First-principles data

Calculations on TiNb₂Ni₄Pt₃ (Cm) with GGA-PBE yield a relative excess of the density of states just below the Fermi level over that just above of -23 % and a density of states on the low-DOS side of the Fermi energy of 0.47 per eV per atom.
Calculations on PaOs₄B₄ (P4₂/n) with r²SCAN yield a relative excess of the density of states just below the Fermi level over that just above of -47 % and a density of states on the low-DOS side of the Fermi energy of 0.25 per eV per atom.